Calculations on Nb2CSi in Pmm2 with PBEsol yield a volume of 14 Å³/atom.